First-principles data

* Hf2CoSn [P21/m], (100) surface, 5.4 Å film: HSE06 (remark: doubtful: it includes the strain energy of another functional's geometry) γ_surf 1.4 J m⁻²
* La2S3 (010) [C2/m, monoclinic], 18.9 Å thick layer: PBEsol γ_surf 0.4 J m⁻²
* TiMo8 (110) [I4/mmm, tetragonal], 13.3 Å thick layer: HSE06 (remark: doubtful: it includes the strain energy of another functional's geometry) γ_surf 3.2 J m⁻²
* MgTaNi2 [P4/mmm], (110) surface, 4.3 Å film: HSE06 (remark: doubtful: it includes the strain energy of another functional's geometry) γ_surf 1.7 J m⁻²
* BaPdGe (001) [P2_13, cubic], 6.7 Å thick layer: PBEsol γ_surf 0.9 J m⁻²
* CaPdCuGa2 (100) [I-4m2, tetragonal], 8.5 Å thick layer: HSE06 (remark: doubtful: it includes the strain energy of another functional's geometry) γ_surf 1.0 J m⁻²
* Ti2Ta (10-11) [P6/mmm, hexagonal], 4.5 Å thick layer: HSEsol (remark: doubtful: it includes the strain energy of another functional's geometry) γ_surf 2.4 J m⁻²
* Pd5AuAl6 (001) [P2/m, monoclinic], 6.5 Å thick layer: PBEsol γ_surf 1.4 J m⁻²
* RbNa2TaSe4 [I-42m], (100) surface, 11.3 Å film: PBEsol γ_surf 0.2 J m⁻²
* Nb3Pd (010) [Cmmm, orthorhombic], 4.4 Å thick layer: HSE06 (remark: doubtful: it includes the strain energy of another functional's geometry) γ_surf 2.2 J m⁻²
* LaIrAl3 [I4mm], (100) surface, 6.4 Å film: HSE06 (remark: doubtful: it includes the strain energy of another functional's geometry) γ_surf 1.4 J m⁻²
* Cd2OSe (100) [Cmc2_1, orthorhombic], 3.7 Å thick layer: PBEsol γ_surf 0.3 J m⁻²